We ran r2SCAN on Co3FeNi2P4 (Pm) (remark: doubtful: it includes the strain energy of another functional's geometry) and found that its energy of mixing from Co3Ni3P4 and Co3Fe3P4 in the Pmm2 structure is -13.09 meV/atom.

When neutral Y_Nb in cubic YNbMo₄ (F4̄3m) (24-atom cell, from the pure elements) is calculated with PBE (remark: doubtful: it includes the strain energy of another functional's geometry), the defect formation energy is 0.6 eV.

We ran SCAN on the rhombohedral GaAl₄P₄As (112̄0) surface (R3m) (3.9 Å film) and found that its electron affinity is 3.7 eV.

When the cubic NbNiSi (1 1 0) surface (F4̄3m) (4.0 Å film) is calculated with PBEsol, the surface energy is 2.2 J/m².

Measurements on undoped SiO2 (amorphous, fused silica) find a band gap of 9.0 eV (298 K). When Ge_Si in tetragonal SiO₂ (I4̄) (1 in 12) is calculated with r2SCAN, the calculated widest gap near the Fermi level is 5.940 eV and the calculated gap between filled and empty levels is 5.940 eV.

When a neutral In vacancy in InCu3O2 (R-3m) (24-atom cell, from the pure elements) is calculated with revPBE, the defect formation energy is 0.7 eV.

When Ga_Zn in tetragonal RbZn₄As₃ (P4/mmm) (25% Ga) is calculated with r2SCAN, the mean distance from the doped site to its 4 nearest neighbours is 2.573 Å and the change in volume per atom is 3.983 %.

We ran PBEsol on the monoclinic Co₄Pt₂Ni (1 0 0) surface (C2/m) (8.5 Å film) and found that its density of states within about 0.2 eV of the Fermi level is 1.269 states/eV per atom, its spin polarisation near the Fermi level is -67.48 % and its largest spin moment on one atom is 1.913 μB.

When BN (cubic, F-43m) is measured, the electron affinity is -0.3 eV. We ran r²SCAN+rVV10 on an ultrathin sheet of hexagonal BN (P6̄m2) (2 layers) (remark: doubtful) and found that its electron affinity is 1.0 eV.

When monoclinic ordered Ta₀.₅Nb₀.₅P (Cm) is calculated with PBE, the energy of formation is -1.0 eV per atom.

We ran WC on Mg_Fe in cubic FePb₂TaO₆ (Fm3̄m) (1 in 4) (remark: doubtful: the moment doesn't fit the electron count, so bands are partly filled on this k-mesh) and found that its net spin moment of the cell is 9.763 μB and its largest spin moment on one atom is 2.745 μB.

We ran r2SCAN on monoclinic BeCd₂ (C2/c) and found that its density of states within about 0.4 eV of the Fermi level is 0.242 states/eV per atom.